1. Fe3Pt2Ni [P4/mmm], (110) surface, 5.6 Å film: PBEsol surface energy per unit area 2.53 J m⁻²
2. BaCaPt [P4/nmm], (100) surface, 7.1 Å film: PBEsol work function Φ 2.63 eV
3. α-Li2O, (110) surface, 4.9 Å film: MACE-MPA-0 (machine-learned potential) surface energy per unit area 0.91 J m⁻²
4. TaNbCAs [P63mc]: MS0 density of states within about 0.4 eV of the Fermi energy 0.323 states/eV per atom